| compound | system | theory | remark | isotropic ¹⁹⁷Au hyperfine coupling a [MHz] | axial ¹⁹⁷Au hyperfine coupling b (A∥ = a + 2b) [MHz] |
|---|---|---|---|---|---|
| c-elemental silicon | substitutional Se complexed with substitutional Au, charge 0, spin 1/2, about Cs symmetry, nucleus: Au with 3 Si at 2.35 to 2.37 Å and 1 Se at 2.76 Å, part of the defect and with the most spin | DFT-HSE06 | transition-metal guests' couplings missed their lab check; sensitive to the k-mesh; the orbital term is left out, and may be large | -45.6 | 20.8 |